DFT results

## L12 Fe$_3$Ni, (111) surface plane, film 6.0 angstroms in thickness
WC results
remark: doubtful: it includes the strain energy of another functional's geometry
specific surface energy: 2.59 J m-2

## BiCsSn in P6$_3$mc, (10$\bar{1}$0) surface plane, film 7.9 angstroms in thickness
GGA-PBEsol results
specific surface energy: 0.41 J m-2

## NaS$_2$Zr in R$\bar{3}$m, (11$\bar{2}$0) surface plane, film 5.4 angstroms in thickness
GGA-PBEsol results
specific surface energy: 0.84 J m-2

## CoY$_2$Zn in Fm$\bar{3}$m, (110) surface plane, film 7.2 angstroms in thickness
DFT-LDA results
remark: doubtful: it includes the strain energy of another functional's geometry
specific surface energy: 1.32 J m-2

## Mg2Ga in P-62m, (10-10) surface, 9.4 Å film
vdW-DF2 results
remark: doubtful: it includes the strain energy of another functional's geometry
specific surface energy: 0.47 J m-2

## Ti8Si in I4/mmm, (100) surface, 8.6 Å film
PET-OMat-S (machine-learned potential) results
specific surface energy: 1.87 J m-2

## Hf2Ge in I4/mcm, (101) surface, 6.1 Å film
GGA-PBEsol results
specific surface energy: 2.21 J m-2

## Ga$_3$PdRh$_2$Sc$_3$ in P$\bar{6}$2m, (10$\bar{1}$0) surface plane, film 6.2 angstroms in thickness
GGA-PBEsol results
specific surface energy: 1.84 J m-2

## As$_4$BeMgSn$_2$ in I$\bar{4}$, (100) surface plane, film 14.4 angstroms in thickness
MACE-MPA-0 (machine-learned potential) results
specific surface energy: 0.69 J m-2

## hcp Ni in P63/mmc, (10-11) surface, 5.6 Å film
EAM (force field) results
specific surface energy: 1.76 J m-2
experiment: Ni (Fm-3m): mean surface energy = 1.94 J/m² (at melting point, in vacuum, zero creep)

## ordered InAs$_{0.5}$Sb$_{0.5}$ in P4/nmm, (100) surface plane, film 8.5 angstroms in thickness
GGA-PBEsol results
specific surface energy: 0.39 J m-2

## Br$_4$Cl$_2$SeTl$_2$ in I4/m, (101) surface plane, film 11.6 angstroms in thickness
MACE-MPA-0 (machine-learned potential) results
specific surface energy: 0.03 J m-2